DFT results

Calculations on zirconium diselenide in No. 166 with r2SCAN+rVV10 and r2SCAN yield a mean longitudinal polar phonon of 27 meV. Calculations on BeZn4S5 in No. 119 with r2SCAN meta-GGA yield a mean longitudinal polar phonon of 47 meV. Calculations on Ca2SiS4 in Pnma with r2SCAN meta-GGA yield a mean longitudinal polar phonon of 41 meV. With r2SCAN meta-GGA, we obtain for Al5Bi3O12 in No. 230 a mean longitudinal polar phonon of 57 meV. With r2SCAN+rVV10 and r2SCAN, we obtain for HoTlSe2 in No. 166 a mean longitudinal polar phonon of 20 meV. Calculations on Ti2Ga2O7 in No. 14 with r2SCAN meta-GGA yield a mean longitudinal polar phonon of 80 meV. Calculations on GaSr3P3 in No. 64 with r2SCAN+rVV10 and r2SCAN yield a mean longitudinal polar phonon of 33 meV. With r2SCAN meta-GGA, we obtain for Cu2ZnSiTe3S in Cm a mean longitudinal polar phonon of 28 meV. Calculations on BeCN2 in No. 119 with r2SCAN meta-GGA yield a mean longitudinal polar phonon of 115 meV. With r2SCAN meta-GGA, we obtain for Ba2PtH6 in Cmce a mean longitudinal polar phonon of 37 meV. With r2SCAN+rVV10 and r2SCAN, we obtain for chalcopyrite lithium indium selenide a mean longitudinal polar phonon of 29 meV. Calculations on ZnCaBaS3 in No. 63 with r2SCAN meta-GGA yield a mean longitudinal polar phonon of 30 meV. Calculations on ZnBaOTe in No. 186 with r2SCAN+rVV10 and r2SCAN yield a mean longitudinal polar phonon of 30 meV. Calculations on Cs2PdI2Cl4 in I4/mmm with r2SCAN+rVV10 and r2SCAN yield a mean longitudinal polar phonon of 12 meV. With r2SCAN+rVV10 and r2SCAN, we obtain for In2Zn3S6 in No. 156 a mean longitudinal polar phonon of 33 meV. Calculations on ZnPSeS2 in No. 12 with r2SCAN+rVV10 and r2SCAN yield a mean longitudinal polar phonon of 24 meV. With r2SCAN+rVV10 and r2SCAN, we obtain for beta-tellurium dioxide in No. 61 a mean longitudinal polar phonon of 57 meV. Calculations on ordered Sr1.25Ca0.75Si in No. 6 with r2SCAN meta-GGA yield a mean longitudinal polar phonon of 28 meV. Calculations on Ca2SrBaSb2O in No. 107 with r2SCAN+rVV10 and r2SCAN yield a mean longitudinal polar phonon of 27 meV. With r2SCAN+rVV10 and r2SCAN, we obtain for SrLaSbTe in R3m a mean longitudinal polar phonon of 20 meV. Calculations on Ca2MgAs2 in Cmc21 with r2SCAN+rVV10 and r2SCAN yield a mean longitudinal polar phonon of 30 meV. Calculations on CaGa2Te4 in I422 with r2SCAN+rVV10 and r2SCAN yield a mean longitudinal polar phonon of 20 meV. Calculations on BiPdLa in No. 216 with r2SCAN+rVV10 and r2SCAN yield a mean longitudinal polar phonon of 17 meV. With r2SCAN+rVV10 and r2SCAN, we obtain for GaTe in R-3m a mean longitudinal polar phonon of 25 meV.